DFT results

[r²SCAN] RbCr(SeO4)2 [P-3, #147]: shortest Se–O distance = 1.62 angstrom, shortest Cr–O distance = 1.97 angstrom, shortest Rb–O distance = 3.02 angstrom
[r²SCAN] Sr2AgGa3Ge4 [P-4m2, #115]: shortest Ga–Ge distance = 2.49 angstrom, shortest Ag–Ge distance = 2.67 angstrom, shortest Sr–Ag distance = 3.43 angstrom